Simulation summary

low-density amorphous InGaZnO4 (5.53 g/cm³), O atom (bonded to 2 In and 1 Ga; 3.21 Å from the defect) at an O vacancy (charge 0; the missing O was bonded to 3 In and 1 Ga; nearest metals In at 1.7 Å, Ga at 1.8 Å, In at 2.4 Å, In at 2.6 Å and Zn at 3.3 Å)
functional: r2SCAN
remark: not checked against measurements; a learned potential made the glass; with the core hole its sign may differ
ΔE_B(O 1s, initial state) with respect to the pristine-film O average: -0.32 eV
O 1s binding energy shift in the initial-state approximation, relative to the same atom without the defect: -0.09 eV